Computed values

rev-vdW-DF2//r²SCAN+rVV10 predicts that MoF6 adsorbed on a full inhibitor layer of acetylacetone (enol) (bound by Hacac → C5H7O2* + ½ H2; 2.7 per nm²) on clean W(110) (slab cell with a surface area of 1.48 nm²) (remark: not checked against measurements; it binds more strongly between the inhibitors; the adsorbed precursor is ionized, so this holds only at about one per cell) has a molecular adsorption energy (negative if bound) of -1.13 eV.
r²SCAN+rVV10 predicts that butyl(dimethylamino)dimethylsilane adsorbed on clean (100)-oriented TiN surface (slab cell with a surface area of 1.16 nm²) (remark: not checked against measurements; crowded by its periodic images) has a molecular adsorption energy (negative if bound) of -1.53 eV.
rev-vdW-DF2//r²SCAN+rVV10 predicts that MoO2Cl2 adsorbed on a full inhibitor layer of acetic acid (bound by AcOH → C2H3O2* + H*; 3.2 per nm²), less one molecule per cell, on bare C54-phase TiSi$_2$(001) (slab cell with a surface area of 1.57 nm²) (remark: not checked against measurements; its electronic state is in doubt; the slab has a lower form) has a molecular adsorption energy (negative if bound) of -2.82 eV.
r²SCAN+rVV10 gives MoCl5 adsorbed on a full inhibitor layer of (dimethylamino)trimethylsilane (bound by SiMe3(NMe2) → SiC3H9* + C2H6N*; 0.8 per nm²) on amorphous HfO$_2$ with no terminating surface groups (slab cell with a surface area of 1.19 nm²) (remark: not checked against measurements; includes a rearrangement of the surface; one patch of a glass that a learned potential made) a molecular adsorption energy (negative if bound) of -3.12 eV.
r²SCAN+rVV10 gives bis(tert-butylimido)bis(dimethylamido)molybdenum adsorbed on a full inhibitor layer of acetic acid (bound by AcOH + OH* → C2H3O2* + H2O; 3.4 per nm²) on amorphous SiO$_2$ with 4.1 OH per 100 Å² of surface (slab cell with a surface area of 1.45 nm²) (remark: not checked against measurements; one patch of a glass that a learned potential made; the slab has a lower form) a molecular adsorption energy (negative if bound) of -0.88 eV.
r²SCAN+rVV10 predicts that HfCl4 adsorbed on a full inhibitor layer of acetic acid (bound by AcOH → C2H3O2* + ½ H2; 6.8 per nm²), less one molecule per cell, on clean Co(0001) (slab cell with a surface area of 1.47 nm²) (remark: not checked against measurements; the inhibitors move aside, over an unknown barrier) has a molecular adsorption energy (negative if bound) of -2.28 eV.
optB88-vdW//r²SCAN+rVV10 predicts that tris(acetylacetonato)ruthenium adsorbed on β-Si$_3$N$_4$(0001) surface terminated with 6.0 OH nm⁻² and 6.0 NH nm⁻² (slab cell with a surface area of 1.50 nm²) (remark: not checked against measurements; a lower, reacted state exists; the slab has a lower form) has a molecular adsorption energy (negative if bound) of -1.17 eV.
RPBE//r²SCAN+rVV10 gives 2,2,6,6-tetramethyl-3,5-heptanedione (enol) adsorbed on clean Ru(0001) (slab cell with a surface area of 1.57 nm²) (remark: not checked against measurements) a molecular adsorption energy (negative if bound) of 1.16 eV.
optB88-vdW//r²SCAN+rVV10 predicts that bis(tert-butylimido)bis(dimethylamido)molybdenum adsorbed on a full inhibitor layer of (dimethylamino)trimethylsilane (bound by SiMe3(NMe2) → SiC5H14N* + ½ H2; 2.0 per nm²), less one molecule per cell, on bare Mo(110) (1.54 nm² cell) (remark: not checked against measurements) has a molecular adsorption energy (negative if bound) of -3.02 eV.
ωB97M-V//r²SCAN+rVV10 predicts that bis(ethylcyclopentadienyl)ruthenium adsorbed on a full inhibitor layer of acetic acid (bound by AcOH + OH* → C2H3O2* + H2O; 5.4 per nm²), less one molecule per cell, on amorphous Al2O3 with 7.2 OH per nm² (1.11 nm² cell) (remark: not checked against measurements; includes a rearrangement of the surface; one patch of a glass that a learned potential made; the reference layer relaxed to a lower form; the slab has a lower form) has a molecular adsorption energy (negative if bound) of -0.97 eV.
optB88-vdW//r²SCAN+rVV10 predicts that ethanol adsorbed on Si(100)-(2×1) with two H per dimer, one on each dimer atom (slab cell with a surface area of 1.18 nm²) (remark: not checked against measurements) has a molecular adsorption energy (negative if bound) of -0.39 eV.
rev-vdW-DF2//r²SCAN+rVV10 predicts that methoxo(methyl)bis(methylcyclopentadienyl)hafnium adsorbed on a full inhibitor layer of ethanol (bound by EtOH → C2H5O* + ½ H2; 4.7 per nm²) on clean Cu(111) (slab cell with a surface area of 1.48 nm²) (remark: not checked against measurements) has a molecular adsorption energy (negative if bound) of -0.55 eV.
r²SCAN+rVV10 gives SiH4 adsorbed on clean Si$_{0.5}$Ge$_{0.5}$(100)-p(2×2) with buckled dimers (slab cell with a surface area of 1.22 nm²) (remark: not checked against measurements; one random arrangement of the alloy) a molecular adsorption energy (negative if bound) of -0.44 eV.
optB88-vdW//r²SCAN+rVV10 predicts that tricarbonyl(trimethylenemethane)ruthenium adsorbed on clean NiSi(010) (Pnma setting, b the shortest axis) (slab cell with a surface area of 1.13 nm²) (remark: not checked against measurements; a lower, reacted state exists; the adsorbed molecule has a nearly broken bond; the slab has a lower form) has a molecular adsorption energy (negative if bound) of -1.59 eV.
ωB97M-V//r²SCAN+rVV10 gives BCl3 adsorbed on Ge(100)-(2×1) with two H per dimer, one on each dimer atom (slab cell with a surface area of 1.28 nm²) (remark: not checked against measurements) a molecular adsorption energy (negative if bound) of -0.24 eV.
optB88-vdW//r²SCAN+rVV10 gives H2 adsorbed on amorphous Ta$_2$O$_5$ with 4.7 OH per nm² plus the O-MoO$_2$Cl* groups left by O-H* + MoO$_2$Cl$_2$ → O-MoO$_2$Cl* + HCl (slab cell with a surface area of 1.27 nm²) (remark: not checked against measurements; one patch of a glass that a learned potential made; the precursor's own reaction is doubtful; the reference surface relaxed to a lower form; the slab has a lower form) a molecular adsorption energy (negative if bound) of -0.09 eV.
RPBE//r²SCAN+rVV10 gives bis(cyclopentadienyl)dihydridomolybdenum adsorbed on bare Pt(111) (1.07 nm² cell) (remark: not checked against measurements; its electronic state is in doubt; the adsorbed molecule has a nearly broken bond) a molecular adsorption energy (negative if bound) of -0.43 eV.
HSE06-D3(BJ)//r²SCAN+rVV10 predicts that TiCl4 adsorbed on a full inhibitor layer of aniline (bound by aniline + OH* → C6H6N* + H2O; 2.7 per nm²), less one molecule per cell, on amorphous TiO$_2$ with 4.1 OH per 100 Å² of surface (slab cell with a surface area of 1.46 nm²) (remark: not checked against measurements; one patch of a glass that a learned potential made) has a molecular adsorption energy (negative if bound) of -2.31 eV.
r²SCAN+rVV10 gives bis(cyclopentadienyl)ruthenium adsorbed on AlN(0001) slab in which three of every four top aluminum atoms carry NH$_2$ and the fourth carries NH$_3$ (slab cell with a surface area of 1.00 nm²) (remark: not checked against measurements; the polar slab has an unscreened field) a molecular adsorption energy (negative if bound) of -0.56 eV.
optB88-vdW//r²SCAN+rVV10 predicts that acetylacetone (enol) adsorbed on OH-terminated disordered RuO$_2$ layer on Ru(0001) at 3.8 OH/nm², modelling native ruthenium oxide (slab cell with a surface area of 1.57 nm²) (remark: not checked against measurements; its electronic state is in doubt; one patch of a glass that a learned potential made) has a molecular adsorption energy (negative if bound) of -1.21 eV.